Simulation summary

Within PBE, the (010) surface of In3AlGaN2Sb3 (Cm) (4.0 Å film) is found to have an E$_{surf}$ of 0.17 J m⁻². orthorhombic NbW$_2$Mo (010) (Cmm2, no. 35) (4.5 Å film) was studied in PBEsol, where its E$_{surf}$ equals 3.10 J m⁻².